Calculated properties

[r2SCAN, Reuss's bound at 300 K] V3Te4 (space group C2/m): Reuss bulk modulus K_R at 300 K (r2SCAN) = 53.5 GPa
[r2SCAN, Reuss's bound at 300 K] Pd5Al6 (space group P-3m1): Reuss bulk modulus K_R at 300 K (r2SCAN) = 145.0 GPa
[r2SCAN, Reuss's bound at 300 K] YGd₃O₆ (space group R3̄, No. 148): Reuss bulk modulus K_R at 300 K (r2SCAN) = 138.1 GPa
[r2SCAN, Reuss's bound at 300 K] Ag₄Pd₆Mg₅Si₁₆ (space group F4̄3m, No. 216): Reuss bulk modulus K_R at 300 K (r2SCAN) = 103.6 GPa
[r2SCAN, Reuss's bound at 300 K] Pt₅Fe (space group Cmmm, No. 65): Reuss bulk modulus K_R at 300 K (r2SCAN) = 242.2 GPa
[r2SCAN, Reuss's bound at 300 K] Ga₅Ni₂Y (space group Immm, No. 71): Reuss bulk modulus K_R at 300 K (r2SCAN) = 100.6 GPa
[r2SCAN, Reuss's bound at 300 K] TaV2C2 (space group R-3m): Reuss bulk modulus K_R at 300 K (r2SCAN) = 244.1 GPa
[r2SCAN, Reuss's bound at 300 K] CaFe2O4-type La₂BaO₄: Reuss bulk modulus K_R at 300 K (r2SCAN) = 84.1 GPa
[r2SCAN, Reuss's bound at 300 K] Ga₂AuTi (space group P4/mmm, No. 123): Reuss bulk modulus K_R at 300 K (r2SCAN) = 123.1 GPa
[r2SCAN, Reuss's bound at 300 K] Al₃Zr₅ (space group I4/mcm, No. 140): Reuss bulk modulus K_R at 300 K (r2SCAN) = 103.8 GPa
[r2SCAN, Reuss's bound at 300 K] Zr2CuSb3 (space group P-4m2): Reuss bulk modulus K_R at 300 K (r2SCAN) = 93.6 GPa
[r2SCAN, Reuss's bound at 300 K] ZnMg₂N₂ (space group I4/mmm, No. 139): Reuss bulk modulus K_R at 300 K (r2SCAN) = 111.3 GPa
[r2SCAN, Reuss's bound at 300 K] NiV₈ (space group I4/mmm, No. 139): Reuss bulk modulus K_R at 300 K (r2SCAN) = 193.8 GPa
[r2SCAN, Reuss's bound at 300 K] antiperovskite AlLu₃C: Reuss bulk modulus K_R at 300 K (r2SCAN) = 91.9 GPa
[r2SCAN, Reuss's bound at 300 K] Mn3AlC (space group Pm-3m): Reuss bulk modulus K_R at 300 K (r2SCAN) = 112.9 GPa
[r2SCAN, Reuss's bound at 300 K] perovskite ScYO₃: Reuss bulk modulus K_R at 300 K (r2SCAN) = 168.5 GPa
[r2SCAN, Reuss's bound at 300 K] ZrLi₄O₄ (space group Cmcm, No. 63): Reuss bulk modulus K_R at 300 K (r2SCAN) = 68.6 GPa
[r2SCAN, Reuss's bound at 300 K] Nb₃KO₈ (space group P2₁/c, No. 14): Reuss bulk modulus K_R at 300 K (r2SCAN) = 67.5 GPa
[r2SCAN, Reuss's bound at 300 K] NiCoSi₄ (space group R3̄m, No. 166): Reuss bulk modulus K_R at 300 K (r2SCAN) = 180.2 GPa
[r2SCAN, Reuss's bound at 300 K] Sn₂FeLa₆ (space group Fm3̄m, No. 225): Reuss bulk modulus K_R at 300 K (r2SCAN) = 38.8 GPa
[r2SCAN, Reuss's bound at 300 K] LaRh2P2 (space group P4/nmm): Reuss bulk modulus K_R at 300 K (r2SCAN) = 151.1 GPa
[r2SCAN, Reuss's bound at 300 K] Nb3AlB8 (space group P6/mmm): Reuss bulk modulus K_R at 300 K (r2SCAN) = 243.0 GPa
[r2SCAN, Reuss's bound at 300 K] AlTi₄C₂ (space group Cmcm, No. 63): Reuss bulk modulus K_R at 300 K (r2SCAN) = 162.5 GPa
[r2SCAN, Reuss's bound at 300 K] Zr₄HfN₄ (space group C2/m, No. 12): Reuss bulk modulus K_R at 300 K (r2SCAN) = 213.1 GPa
[r2SCAN, Reuss's bound at 300 K] Ca₃SiO₅ (space group P6₃mc, No. 186): Reuss bulk modulus K_R at 300 K (r2SCAN) = 97.2 GPa
[r2SCAN+rVV10, Reuss's bound at 300 K] NiAs-type TiSb (space group P63/mmc): Reuss bulk modulus K_R at 300 K (r2SCAN) = 92.6 GPa
[r2SCAN, Reuss's bound at 300 K] La4CoNi (space group Pmc21): Reuss bulk modulus K_R at 300 K (r2SCAN) = 37.8 GPa
[r2SCAN, Reuss's bound at 300 K] BaInO3 (space group Pm-3m): Reuss bulk modulus K_R at 300 K (r2SCAN) = 107.6 GPa
[r2SCAN, Reuss's bound at 300 K] RuSi₂ (space group Cmce, No. 64): Reuss bulk modulus K_R at 300 K (r2SCAN) = 193.7 GPa
[r2SCAN, Reuss's bound at 300 K] Y2Al2Sn3 (space group C2/m): Reuss bulk modulus K_R at 300 K (r2SCAN) = 72.9 GPa
[r2SCAN, Reuss's bound at 300 K] PbY₃C (space group Pm3̄m, No. 221): Reuss bulk modulus K_R at 300 K (r2SCAN) = 80.0 GPa
[r2SCAN, Reuss's bound at 300 K] Co₂Fe (space group P4/mmm, No. 123): Reuss bulk modulus K_R at 300 K (r2SCAN) = 192.8 GPa